First-principles data

We ran DFT (r2SCAN) on hexagonal MoB<sub>2</sub> [P6<sub>3</sub>/mmc] and found that its ΔH<sub>f</sub> is -0.34 eV atom⁻¹. When MoB2 (hexagonal, P6/mmm) is measured, the formation enthalpy is -96.2 kJ/mol, or -0.332 eV/atom (298 K).
We ran DFT (r2SCAN) on LiNO2 [Imm2, #44] and found that its elastic shear modulus is 21.1 GPa and its Young's modulus of elasticity is 54.3 GPa.
When LaBi3O4S2 [Amm2] is calculated with DFT (PBEsol), the D<sub>calc</sub> is 8.39 g/cc.
When tetragonal La<sub>2</sub>NiOsSi<sub>6</sub> [P4mm] is calculated with r2SCAN+rVV10, the D<sub>calc</sub> is 6.59 g/cc, the energy above the convex hull of competing phases is 17 meV atom⁻¹, the crystal binding energy relative to isolated atoms is 5.77 eV atom⁻¹ and the density of states at the Fermi level is 0.28 per eV per atom.
We ran DFT (r2SCAN) on orthorhombic Zn<sub>2</sub>NiO<sub>4</sub> [Cmmm] and found that its D<sub>calc</sub> is 5.78 g/cc, its energy above the convex hull of competing phases is 46 meV atom⁻¹ and its crystal binding energy relative to isolated atoms is 4.00 eV atom⁻¹.
When tetragonal LiPdH [P4/mmm] is calculated with DFT (r2SCAN), the D<sub>calc</sub> is 6.24 g/cc, the energy above the convex hull of competing phases is 19 meV atom⁻¹ and the density of states at the Fermi level is 0.14 per eV per atom.
We ran DFT (r2SCAN) on YCoBN [P4/nmm] and found that its cell volume per atom is 11.2 Å³/atom.
We ran PBEsol, quasi-harmonic to first order on ThRu2SiC [Cmcm] and found that its orientationally averaged linear TEC α at room temperature (GGA-PBEsol) is 5.8 ×10⁻⁶ K⁻¹, its mean linear CTE (300–1000 K, PBEsol) is 6.4 ×10⁻⁶ K⁻¹ and its average Grüneisen parameter at room temperature (PBEsol) is 1.55.
We ran DFT (r2SCAN) on tetragonal NaAlS<sub>2</sub> [I4/mcm] and found that its low-frequency dielectric constant is 11.0.
We ran DFT (r2SCAN) on Li2GeO3 [Pna21] and found that its hydrostatic piezoelectric coefficient d<sub>h</sub> is 1.2 pC/N, its lowest principal piezoelectric d coefficient (E ∥ polar axis) is -2.8 pC/N, its maximum shear piezoelectric coefficient is 9.4 pC/N and its k²_max (thickness-shear mode) is 5.6 %.
When tetragonal CaIn<sub>2</sub>Te [I4/mmm] (wavelength: 633, thickness: 10) is calculated with DFT (PBEsol), the C* is 15, the solar absorptance of a flat surface is 37 %, the visible light transmittance of a film 10 nm thick is 49 %, the width of the hyperbolic energy window is 0.37 eV and the reflectance contrast between polarisations at 633 nm is 34 points.
We ran r2SCAN+U on tetragonal MnF<sub>4</sub> [I4<sub>1</sub>/a] and found that its calculated bandgap energy is 2.56 eV.